Computed values

We ran ωB97M(2)//PBE0-D3(BJ) on the gas-phase reaction AlH2(NEtMe) → AlH(NEtMe) + H (remark: not checked against measurements) and found that its ΔH_diss(298 K) of the bond is 361.4 kJ mol⁻¹.
When polar Pca2₁ ZrO₂ with cation-site Ga and anion-site F fractions of 12.5% and 6.25% respectively (unstressed, disorder represented by a single Zr₂₈Ga₄O₆₀F₄ quasirandom cell) is calculated with r2SCAN+rVV10, the ECN of Ga is 5.1, the average length of bonds to Ga is 1.972 Å, the ECN of Zr is 6.4, the average length of bonds to Zr is 2.131 Å, the ECN of O is 3.2 and the average length of bonds to O is 2.108 Å.